- Ca6GeO8 (space group Fm-3m), neutral Ca vacancy, 30-atom cell, from the pure elements: r²SCAN E_f 9.19 eV
- MoNb2 (space group I4/mmm, #139): MS-B86bl electronic density of states near the Fermi level (within about 0.2 eV) 0.903 states/eV per atom, avg. Fermi velocity vF 5.284 10⁵ m/s
- CuRbTe3 (space group C2/c, #15): r²SCAN+SOC electronic density of states near the Fermi level (within about 0.4 eV) 0.348 states/eV per atom
- CoIrHfSc (space group F-43m, #216), (110) facet, 9.0 Å film: PBEsol net magnetic moment μ 0.03 Bohr magnetons per atom
- La2Te3 (space group Fddd): r²SCAN calculated band gap Eg 1.55 eV; vs observed: La2Te3 (I-43d): band gap 1.4 eV
- IrFe3 (space group P4/mmm, #123): r²SCAN electronic density of states near the Fermi level (within about 0.4 eV) 0.456 states/eV per atom, spin polarisation in the vicinity of the Fermi level -29.34 %, max. atomic spin moment ms 3.078 Bohr magnetons
- VRbBr3 (space group P6_3/mmc, #194), neutral Rb vacancy (Vac_Rb), 30-atom cell: LDA (remark: doubtful: the moment doesn't fit the electron count, so bands are partly filled on this k-mesh) total magnetization of the cell 14 Bohr magnetons, max. atomic spin moment ms 2.199 Bohr magnetons
- Al2In2NAs3 (space group Amm2, #38), neutral In vacancy (V_In) (next to 2 As and 2 N), 32-atom cell: LDA electronic density of states near the Fermi level (within about 0.4 eV) 0.337 states/eV per atom
- YIrInGa4 (space group P4/mmm), neutral Ir vacancy, 28-atom cell: PBEsol electronic density of states near the Fermi level (within about 0.4 eV) 0.335 states/eV per atom
- NaBa4CuC2O10 (space group I-42m), neutral O vacancy (site 1 of 3), 36-atom cell, from the pure elements: r²SCAN E_f 4.95 eV
- Cu3Ag2 (space group I4/mmm, #139), (101) facet, 8.2 Å film: PET-OMAD-S (machine-learned potential) surface energy σ 1.53 J m⁻²
- Sr2SnS3Se (space group Ama2), neutral H interstitial, 28-atom cell: PBEsol total magnetization of the cell 1 Bohr magnetons, max. atomic spin moment ms 0.169 Bohr magnetons
- Sc2IrPt3 (space group R-3m): PBEsol electronic density of states near the Fermi level (within about 0.4 eV) 0.884 states/eV per atom, G_Hill 91.34 GPa, polycrystalline Young's modulus (Hill) 239.3 GPa, second-order elastic constant C11 347.4 GPa, second-order elastic constant C12 153.6 GPa, second-order elastic constant C13 131.3 GPa
- Ga4InP2Sb3 (space group R3m, #160), neutral Sb vacancy (V_Sb) (site 1 of 3), 30-atom cell, from the pure elements: PBEsol E_f 2.69 eV
- Ni2TaTe3 (space group P2_1/m, #11), two-dimensional structure, 2 layers: r²SCAN+D3(BJ) mean NN distance 2.532 Å, thickness d from the bottommost to the topmost atom 10.81 Å, avg. interlayer spacing 6.940 Å
- Cd2MgSSe2 (space group Imm2, #44), (010) facet, 12.6 Å film: HSE12 calculated minimum direct band gap 2.914 eV
- 1T-VSe2, Cd incorporated on the vanadium sublattice (Cd_V), 1 in 9: LDA (remark: doubtful) total magnetization of the cell 0.000 Bohr magnetons
- NbS3-I (space group P-1, #2), Cd incorporated on the Nb sublattice (Cd_Nb) (site 1 of 2), 1 in 8: r²SCAN+rVV10 ΔE_sub 3.34 eV
- TaSi2 (space group P3_212, #153): mBEEF electronic density of states near the Fermi level (within about 0.4 eV) 0.292 states/eV per atom
- Ti4Zr2HfN7 (space group R3m, #160): r²SCAN+SOC electronic density of states near the Fermi level (within about 0.4 eV) 0.380 states/eV per atom
- CuMgP (space group P-62m, #189): PET-OMat-S (machine-learned potential) second-order elastic constant C44 37.38 GPa, isotropic Poisson ratio (VRH) 0.284, longitudinal sound speed in the polycrystalline material 5.991 km/s, vt (polycrystal) 3.293 km/s, Debye temperature (elastic) 444.5 K
- ZrSnSe4 (space group Cmc21): LDA (remark: doubtful: it includes the strain energy of another functional's geometry) formation enthalpy -0.82 eV per atom
- SnPtO4 (space group I41md), (110) surface, 11.6 Å film: HISS+SOC (remark: doubtful: it includes the strain energy of another functional's geometry) surface energy σ 1.91 J m⁻²
- KBS2 (space group R-3c), (10-11) surface, 10.7 Å film: BEEF-vdW E_vac − E_CBM 2.89 eV
- Cu13Pd3 (space group Amm2, #38), neutral Pd on the Cu site (Pd_Cu) (site 6 of 7), 32-atom cell: PBEsol electronic density of states near the Fermi level (within about 0.4 eV) 0.337 states/eV per atom
- Cu4Ti3Si2 (space group P-62m, #189), (10-10) facet, 5.2 Å film: AM05 (remark: doubtful: it includes the strain energy of another functional's geometry) surface energy σ 2.69 J m⁻²
- PtHf6Se2 (space group P-62m, #189), (10-10) facet, 6.4 Å film: r²SCAN calculated band gap Eg 0.00 eV
- Al3Co3Si (space group R-3m, #166), Bi incorporated on the Si sublattice (Bi_Si), 1 in 4: v2-sregTM electronic density of states near the Fermi level (within about 0.4 eV) 0.457 states/eV per atom, spin polarisation in the vicinity of the Fermi level 5.86 %, max. atomic spin moment ms 0.544 Bohr magnetons
- ordered Ge0.75Si0.25 (space group Cmcm, #63), neutral Cu at an interstitial site (Cu_i), 32-atom cell, Ge-rich: PET-OMAD-S (machine-learned potential) E_f 1.51 eV
- Sc2TiVO6 (space group R3), Hf substituting for Sc (site 2 of 2), 12.5% Hf: r²SCAN (remark: not the ground state) total magnetization of the cell 13 Bohr magnetons, max. atomic spin moment ms 2.127 Bohr magnetons
- Pt2SrGe (space group P6_3/mmc, #194), (11-20) facet, 10.8 Å film: PBEsol surface energy σ 1.05 J m⁻²
- BiSbSi2O7 (space group C2, #5): r²SCAN hole effective mass mh* harmonically averaged over directions 1.083 mₑ